{"compound": "ordered CuCl0.5Br0.5", "space_group": "No. 156", "method": "LDA", "volume [Å³ per atom]": 19.2}
{"compound": "ε-tantalum mononitride", "space_group": "No. 189", "system": "under biaxial strain of +2% in the (0001) plane", "method": "PBEsol", "lattice constant a [Å]": 5.287, "lattice constant c [Å]": 2.871, "density [g/cm³]": 13.97, "mean distance to the nearest neighbour [Å]": 2.102, "shortest distance from N to its first shell of neighbours [Å]": 2.066, "longest distance from N to its first shell of neighbours [Å]": 2.174, "measured": "unstrained TaN (hexagonal, P-62m): density = 14.1 g/cm³ (directly measured, not X-ray density); unstrained TaN (ε, hexagonal, P-62m): a = 5.185, c = 2.908 Å (powder, Debye-Scherrer X-ray diffraction)"}